Computed values

DFT-HSE06 predicts that Sc5NS4 [I4/mmm] has a calculated E_gap of 0.00 eV.
r2SCAN+rVV10 gives Rb2PdSb2 [Cmcm] a conduction-band effective mass along a of 0.29 m_0, a me* along c of 1.4 m_0 and an electron effective mass me* along the b direction of 3.3 m_0.
r2SCAN+rVV10 shifted to the HSE06 gap gives NbRb2CsTe4 [I-42m, no. 121] a calculated absorption onset energy minus bandgap of 0.05 eV, an energy at which direct absorption first reaches 10 per micrometre of 2.24 eV, an α_dir(589 nm) of 7.5 per μm and a theoretical maximum power conversion efficiency of a 0.5 μm thick solar cell from direct absorption of 26.5 %.
DFT-r2SCAN predicts that ordered Mg0.5Zn4.5Ag [R-3m, no. 166] has a ħω_p of 4.54 eV, a root-mean-square Fermi velocity of 8.41 ×10⁵ m/s, a ρ·λ of 22.5 ×10⁻¹⁶ Ω m², a minimum plasma frequency of 4.24 eV, a maximum Drude plasma frequency of 5.08 eV and a ρλ product along the best axis of 19.3 ×10⁻¹⁶ Ω m².
DFT-r2SCAN gives Mo5V6Ge [Immm, no. 71] an average Bader volume of V of 10.7 Å3, an average Bader volume of Mo of 17.7 Å3 and an average Bader volume of Ge of 17.9 Å3.
DFT-r2SCAN predicts that Zn4Co2La3 [C2/m, no. 12] has a ħω_p of 2.48 eV, a root-mean-square Fermi velocity of 3.10 ×10⁵ m/s, a ρ·λ of 26.5 ×10⁻¹⁶ Ω m², a minimum plasma frequency of 2.03 eV, a maximum Drude plasma frequency of 2.82 eV and a ρλ product along the best axis of 21.8 ×10⁻¹⁶ Ω m².
DFT-r2SCAN predicts that Mo3Nb2Ta2 [R-3m, no. 166] has a hyperbolic bandwidth of 0.00 eV and an average interband ε₂ between 800 and 2500 nm of 31.
r2SCAN+rVV10 shifted to the HSE06 gap predicts that LiICl6 [C2/m, no. 12] has an energy at which direct absorption first reaches 1 per micrometre of 3.07 eV, a calculated absorption onset energy minus bandgap of 0.33 eV, an energy at which direct absorption first reaches 10 per micrometre of 3.13 eV, an α_dir(589 nm) of 0.00 per μm and a theoretical maximum power conversion efficiency of a 0.5 μm thick solar cell from direct absorption of 3.3 %.
DFT-r2SCAN predicts that CaLaZnSn [F-43m] has a 3d-projected local density of states at the Fermi level per eV per calcium atom of 0.66, a 5d-projected local density of states at the Fermi level per eV per lanthanum atom of 1.27, a 4f-projected local density of states at the Fermi level per eV per lanthanum atom of 0.21, a 3d-projected local density of states at the Fermi level per eV per zinc atom of 0.006, a 5s-projected local density of states at the Fermi level per eV per tin atom of 0.047 and a 5p-projected local density of states at the Fermi level per eV per tin atom of 0.21.
DFT-r2SCAN gives AgMg3 [Pmmn, no. 59] a spectral reflectance R(λ) at 450 nm of 83 %, a spectral reflectance R(λ) at 550 nm of 81 %, a spectral reflectance R(λ) at 633 nm of 81 % and a spectral reflectance R(λ) at 650 nm of 81 %.
DFT-r2SCAN gives Al4Fe5 [I4/mmm, no. 139] a main component Vzz of the EFG tensor at Al of -1.06 ×10²¹ V/m², a η of the EFG at Al of 0.09, a magnitude of e²qQ/h at the Al site of 3.75 MHz and a maximum aluminum nuclear quadrupole resonance (NQR) frequency of 1.12 MHz.
r2SCAN+rVV10 predicts that CaSb2F12 [C2, no. 5] has a V/N of 14.0 Å3/atom.